Calculated properties

- zinc-blende GeSi (F-43m), Ir on Ge's site: r2SCAN Bader charge of the Ir atom in charge state +1 -1.89 e, Bader charge of the Ir atom in charge state 0 -2.07 e, Bader charge of the Ir atom in charge state -1 -2.23 e
- ZnInGaO4 (R3m), Ir on In's site: r2SCAN Bader charge of the Ir atom in charge state +3 2.23 e, Bader charge of the Ir atom in charge state +2 2.06 e, Bader charge of the Ir atom in charge state +1 1.79 e, Bader charge of the Ir atom in charge state 0 1.43 e
- wurtzite zinc monoxide (P6_3mc), iridium-for-zinc substitution: r2SCAN Bader charge of the Ir atom in charge state +3 1.88 e, Bader charge of the Ir atom in charge state +2 1.61 e, Bader charge of the Ir atom in charge state +1 1.23 e, Bader charge of the Ir atom in charge state 0 0.88 e
- α-Si3N4 (P31c), Ir on Si's site, on the 6c site with 4 N neighbours at a mean 1.74 Å: r2SCAN (remark: this charge state isn't settled) Bader charge of the Ir atom in charge state -1 1.00 e